r²SCAN run on magnesium tantalate (MgTa2O6) in P321 finished: formation energy from the elements = -3.10 eV/atom
r²SCAN run on Pt8Hg in P-3m1 finished: formation energy from the elements = 0.00 eV/atom
r²SCAN run on Sr4InO5 in I4 finished: formation energy from the elements = -2.58 eV/atom
optB86b-vdW run on In2GeS2 in P-3m1 finished: formation energy from the elements = -0.43 eV/atom
r2SCAN+U run on CuMg11Ni12O24 in P-1 finished: formation energy from the elements = -2.05 eV/atom
r²SCAN run on TlTiSbO6 in P312 finished: formation energy from the elements = -1.91 eV/atom
r²SCAN run on Mg3Ga10Sn3P16 in P-43n finished: formation energy from the elements = -0.46 eV/atom
r2SCAN+rVV10 run on (H3O)3(NO2)(NO3)4 in P6_3 finished: formation energy from the elements = -0.60 eV/atom
r²SCAN run on ordered Ga0.5Al1.5O3 in Pc finished: formation energy from the elements = -2.99 eV/atom
r²SCAN run on RaWS4 in I4_1/acd finished: formation energy from the elements = -1.26 eV/atom
r2SCAN+rVV10 run on V2Mo2O11 in P-1 finished: formation energy from the elements = -2.26 eV/atom
r2SCAN+U run on Cu3PO4 in P-43n finished: formation energy from the elements = -1.35 eV/atom
r2SCAN+U+rVV10 run on MoB2O6 in P21 finished: formation energy from the elements = -2.20 eV/atom
r²SCAN run on Cu7InAl6O14 in P63/m finished: formation energy from the elements = -2.12 eV/atom
B3LYP run on Cu16RuSi7O24 in P1 finished: formation energy from the elements = -1.59 eV/atom
r²SCAN run on PtGa3 in Cmcm finished: formation energy from the elements = -0.41 eV/atom
r2SCAN+U run on Cu3Hf2Ta2O12 in Pn-3 finished: formation energy from the elements = -2.66 eV/atom
r2SCAN+rVV10 run on BiMgSbO6 in P4_2nm finished: formation energy from the elements = -1.73 eV/atom
r2SCAN+rVV10 run on KZr4Ge4Sb2Te2 in I4/mmm finished: formation energy from the elements = -0.84 eV/atom
r²SCAN run on Pd3Hg in I4/mmm finished: formation energy from the elements = -0.17 eV/atom
r2SCAN+U+rVV10 run on VO[BO2F(OH)] in P2_12_12_1 finished: formation energy from the elements = -2.26 eV/atom
r²SCAN run on D022 VNi3 finished: formation energy from the elements = -0.22 eV/atom
r2SCAN+rVV10 run on Ca3LaSb3 in R-3 finished: formation energy from the elements = -1.19 eV/atom
r²SCAN run on CaNiO3 in P6_322 finished: formation energy from the elements = -1.92 eV/atom
r2SCAN+rVV10 run on LaInTe in P4/nmm, no spin finished: formation energy from the elements = -1.24 eV/atom
HSEsol run on wurtzite-derived BeCN2 finished: formation energy from the elements = -0.58 eV/atom
r²SCAN run on Nb9Ir26Zn9 in C2/m finished: formation energy from the elements = -0.54 eV/atom
r²SCAN run on GdMg11FeSi11O36 in P1 finished: formation energy from the elements = -2.87 eV/atom
r2SCAN+rVV10 run on PdGe4O4 in F-43m finished: formation energy from the elements = -1.01 eV/atom
r²SCAN run on NdCo9Si4 in I4/mcm finished: formation energy from the elements = -0.39 eV/atom
r2SCAN+U run on Ba2Bi2O5 in Pbam finished: formation energy from the elements = -2.15 eV/atom
r²SCAN run on CmC6 in Cmcm finished: formation energy from the elements = -0.02 eV/atom